Calculated properties

crystal	system	theory	remark	result
reaction 76/5 Ti5Si3(s) + Ti(CH3)2Cp2(g) → 57/5 Ti5Si4(s) + 8 TiH2(s) + 12 TiC(s)	-	optB88-vdW//rev-vdW-DF2	this method missed its lab check, putting depositions too far uphill	electronic reaction energy -23.26 eV; reaction free energy with each gas at 1 bar (200 °C) -22.11 eV; reaction free energy with each gas at 1 bar (300 °C) -21.60 eV; reaction free energy with each gas at 1 bar (400 °C) -21.06 eV
vacant N site at the (112̄0)-oriented 180° domain wall in w-GaN	the armchair inversion boundary, charge +1, one defect per 114 Å² of wall, wall moving held flat	HSE06 on r2SCAN+rVV10 geometries	not checked against measurements; uncorrected for its images' field, which can attract the wall	barrier for the wall to step through the defect (easier direction) 1.993 eV; barrier for the wall to step through the defect (harder direction) 1.993 eV; highest overall climb for the wall to pass the defect (easier direction) 2.544 eV; highest overall climb for the wall to pass the defect (harder direction) 2.544 eV
CH₃N(CH₃)CH₂CHNCH₃ surface species on a NiAl(100) slab with aluminum termination	-	detailed balance with unit sticking on optB88-vdW//rev-vdW-DF2	the same calculation in rev-vdW-DF2 missed its lab check on binding energies	log10 of the desorption rate constant in s⁻¹ (200 °C) -16.5; log10 of the desorption rate constant in s⁻¹ (300 °C) -10.1; log10 of the desorption rate constant in s⁻¹ (400 °C) -5.6
interstitial hydrogen in amorphous indium tungsten oxide (In:W = 5:1)	charge +1, as a hydroxyl whose O is bonded to In at 2.18 Å, In at 2.25 Å, In at 2.31 Å, with the next O 1.59 Å from H	r²SCAN	a learned potential made the glass; this method's wavenumbers just missed their lab check	harmonic O-H stretch wavenumber 2860 cm-1; O-H bond length 1.008 Å; Bader charge of H 0.63 e
B-diniobium pentoxide	Er replacing Nb	HSE06	a further charge may be stable	highest stable charge 0.00 e; lowest stable charge -2 e
a shorted capacitor of wurtzite Al0.67Sc0.33N (0001) between Pt(111) electrodes	8 cation planes thick, ordered alloy with zigzag chains of the rarer cation, fcc Pt strained to fit the film, abrupt single-domain model, polarized from bottom to top, with one N moved from the film's outermost layer into the electrode at the top interface, one per 55 Å², neutral cell, planes counted from the interface that the polarization points away from	r2SCAN+rVV10	not checked against measurements	mean cation Bader charge in cation plane 7 2.22 e; mean cation Bader charge in cation plane 8 2.13 e
bare (101̄0) face of AlN	surface N atom (bonded to 3 Al, and to C of the adsorbate; 0.1 Å below the adsorbate-free surface's top heavy atom) beside intact adsorbed CoCp(CO)2, coverage 1.08 per nm²	HSE06 ΔSCF on r2SCAN+rVV10 geometries	its lab check passed, but had no case like this	core-level N 1s binding energy (from the vacuum level of the adsorbate-free surface, calibrated to one measured line) 402.53 eV; core-level N 1s binding-energy shift (relative to the substrate's own line) 1.41 eV
interstitial F at the Σ5 (310)[001] symmetric tilt grain boundary in θ-CuAl2	2.2 solute atoms per nm²	r²SCAN	may include another fault beside the boundary	shortest F-Al distance 1.76 Å; expansion normal to the boundary, relative to the clean one 0.06 Å
a-GaZnO (Ga:Zn = 1:1)	O atom (bonded to 1 Ga and 2 Zn; 3.68 Å from the defect) at interstitial H (charge -1; as a hydroxyl; nearest metals Zn at 2.4 Å, Zn at 2.4 Å, Zn at 2.5 Å, Zn at 2.6 Å and Ga at 2.7 Å)	r²SCAN	not checked against measurements; a learned potential made the glass; metals trap two of the electrons; includes a lasting rearrangement of the glass; without the cell's charged background, about 0.2 eV higher per unit of positive charge; with the core hole its sign may differ	initial-state O 1s binding-energy shift (relative to its element's mean in the defect-free film) -0.76 eV; initial-state O 1s binding-energy shift (relative to the same atom without the defect) -0.17 eV
GaAs (gallium monoarsenide)	Ir replacing Ga, charge +1, 1 unpaired electron, no free-carrier scattering, 1e20 defects/cm³	PBEsol (partly with r2SCAN force constants) + T-matrix and Boltzmann transport	the same calculation in r2SCAN missed its lab check on dopants that give free carriers; the defect's scattering is probably a little low; leaves out scattering by the defect's spin or reorientation; rough, as its electronic state depends on the k-points	lattice thermal conductivity at 300 K (with only the defect's force-constant change) 16.6 W/(m K)
ligand dissociation step (cyclo[C(CH₂)CHCHCHCH])Ir(CHD)(ad) → cyclo[C(CH₂)CHCHCHCH](ad) + Ir(CHD)(ad) on the (100) facet of Ir	chd: 1,3-cyclohexadiene	harmonic transition-state theory on optB88-vdW//rev-vdW-DF2	the same calculation in rev-vdW-DF2 missed its lab check on barriers; an adsorbate's ring lies on the surface, and has nearly left its metal; the barrier may be far too high, as the path may not begin at the reactant's lowest pose	log10 of the forward rate constant in s⁻¹ (200 °C) -0.8; log10 of the forward rate constant in s⁻¹ (300 °C) 1.5; log10 of the forward rate constant in s⁻¹ (400 °C) 3.1
Si0.5Ge0.5(100)-(2×1), with one F on each dimer atom	etch step (*Ge)(*Si)SiF2 + F2(g) → (*Ge)SiF3 + *SiF (F2 breaking the Si-Si back bond; once the site has reacted with 1 F2), at the Si that starts bonded to F at 1.59, F at 1.59, Si at 2.34 and Ge at 2.38 Å, whose 2.34 Å bond breaks, 1.22 nm² cell	r2SCAN+rVV10	its k-points omit Γ, so the gap may be too wide; one random arrangement of the alloy	highest occupied level of the slab (before the step, relative to vacuum) -7.05 eV; lowest unoccupied level of the slab (before the step, relative to vacuum) -5.57 eV; highest occupied level of the slab (after the step, with any gaseous product gone, relative to vacuum) -7.11 eV; lowest unoccupied level of the slab (after the step, with any gaseous product gone, relative to vacuum) -5.46 eV